Calculated properties

| Crystal | Space group | System | Functional | Remark | Result |
|---|---|---|---|---|---|
| MgCo2AsP | Fmm2 | Fmm2 order | PBEsol | - | net magnetic moment μ 0.15 μB per atom |
| MnFe₃ | Pmmn | - | MEAM (force field) | without LO-TO splitting | highest phonon wavenumber at q = 0 (without LO–TO splitting) 249 cm^-1 |
| lutetium polonide | Fm3̄m | - | optB88-vdW | - | formation enthalpy -0.70 eV atom⁻¹ |
| wolframite-type MgWO4 | P2/c | +0.5% biaxial strain in the (001) plane | r²SCAN+rVV10 | doubtful | hole conductivity effective mass (directional harmonic mean) 2.487 m_0 |
| TiMoPt4 | Pmmm | - | MACE-MPA-0 (machine-learned potential) | - | incompressibility 244 GPa |
| La₂Ag₃Sn₆ | I4mm | - | PBEsol | - | volume 25.0 Å³ per atom |
| LiAgWO₄ | I4̄ | - | mBEEF | - | average electron effective mass 0.75 m_0 |
| Zr27O49 | P3m1 | +0.8% biaxial strain in the (11-20) plane | MACE-MPA-0 (machine-learned potential) | - | E_strained − E_unstrained 1.267 meV atom⁻¹; mean in-plane stress σ_∥ (positive = tensile) 2.087 GPa |
| NaGaTe₂ | P4̄m2 | (001) in-plane biaxial strain of -0.5% | PET-OMat-S (machine-learned potential) | - | E_strained − E_unstrained 0.247 meV atom⁻¹; mean in-plane stress σ_∥ (positive = tensile) -0.224 GPa |
| U₃ReO₁₂ | Im3̄m | (110) in-plane biaxial strain of +2.25%, no out-of-plane cell relaxation | PBEsol | - | net magnetic moment μ 0.05 μB per atom |
| ordered Hf₀.₆Ti₀.₄SSe | Cm | (010) in-plane biaxial strain of -3% | HSE06+D3(BJ) | - | computed bandgap 0.48 eV |
| Ti₅WMn₄ | P4/mmm | 4 GPa | HSE06 | - | computed bandgap 0.00 eV |
| Sr₂CoGa₂O₆ | C2/m | - | PBEsol+DMFT | - | computed bandgap 1.88 eV |
| rutile vanadium dioxide | P4₂/mnm | - | PBEsol | - | density of states within about 0.2 eV of the Fermi energy 0.503 states/eV per atom; spin polarization near the Fermi level 82.88 %; maximum atom-resolved spin moment 1.015 μB |
| wurtzite SnC | P63mc | - | WC | doubtful: it includes the strain energy of another functional's geometry | formation enthalpy 0.79 eV atom⁻¹ |
| CrRu₂ZnN | P4/mmm | - | r²SCAN | - | net magnetic moment μ 0.49 μB per atom |
| ordered TlGaSe₀.₅Te₁.₅ | Fmm2 | - | PET-MAD-S 1.6 (machine-learned potential) | without LO-TO splitting | highest phonon wavenumber at q = 0 (without LO–TO splitting) 246 cm^-1 |
| NiCu₅Al₄ | P3m1 | - | SevenNet-l3i5 (machine-learned potential) | - | elastic constant C44 38.44 GPa; isotropic Poisson ratio (VRH) 0.369; polycrystalline P-wave velocity 5.505 km s⁻¹; transverse sound velocity v_t of the polycrystalline aggregate 2.505 km s⁻¹; elastic Debye temperature θ_D 354.9 K |
| strontium hexafluorozirconate | Fm3̄m | - | HSE06+BSE | - | electron–hole binding energy of the lowest direct excitonic state 3.903 eV; optical gap (lowest bright exciton) 6.085 eV; RI at 589 nm (incl. excitons) 1.443 |
| Cs₂LiBiCl₆ | Fm3̄m | constrained to the Cs₂LiInCl₆ lattice | r²SCANh | - | computed bandgap 4.65 eV |
| Rb₂MoOCl₅ | I4mm | (110) in-plane biaxial strain of +2%, no out-of-plane cell relaxation | DD-r²SCANH | - | net magnetic moment μ 0.11 μB per atom |
| W₂Ti | Cmcm | - | PBEsol | - | density of states within about 0.2 eV of the Fermi energy 0.851 states/eV per atom |
| Ca₃PbSe₄ | Imma | - | TM | doubtful: it includes the strain energy of another functional's geometry | formation enthalpy -1.70 eV atom⁻¹ |
| TiNb₅NiPt | Pmm2 | (100) in-plane biaxial strain of +1.5%, no out-of-plane cell relaxation | MACE-MPA-0 (machine-learned potential) | - | E_strained − E_unstrained 10.25 meV atom⁻¹; mean in-plane stress σ_∥ (positive = tensile) 6.209 GPa |
| gallium tantalate | Cmmm | - | r²SCAN | - | volume 10.9 Å³ per atom |
| MgPt₅Sn | P4/mmm | - | LAK | - | density of states within about 0.2 eV of the Fermi energy 0.644 states/eV per atom |
| NaZr₃O₆ | Cm | - | LDA | - | density of states within about 0.2 eV of the Fermi energy 0.341 states/eV per atom |
| Sc4Hf2TlIn | P4/mmm | - | r²SCAN | - | cell parameter a 3.308 Å; length of lattice vector c 33.51 Å; theoretical density 7.755 g cm⁻³; mean NN distance 3.128 Å; d_min(Hf–first shell) 3.159 Å; maximum first-shell bond length around hafnium 3.308 Å |
| Nb₃WAl₂C₂ | P3m1 | - | HSE12s | - | computed bandgap 0.00 eV |
| Sn₆H₁₆O₄P₂ | P1̄ | - | DD-RSH-CAM | - | computed bandgap 3.80 eV |
| Mn₃Ni₅ | Cmmm | - | r²SCAN | - | computed bandgap 0.00 eV |
| ordered Sn₀.₂Si₀.₈C | P3m1 | - | PET-MAD-S 1.6 (machine-learned potential) | - | lowest zone-center optical phonon frequency (negative if imaginary) 102.7 cm^-1 |